First-principles data

triclinic C11H16Cl3N5Pd (P-1), point defect S_Cl, Wyckoff site 2i, x = 0.05, y = 0.89, z = 0.79 by r2SCAN+rVV10 with HSE06 band edges => (0/-) thermodynamic transition level above the valence band edge 2.22 eV, (0/-) thermodynamic transition level below the conduction band edge 1.64 eV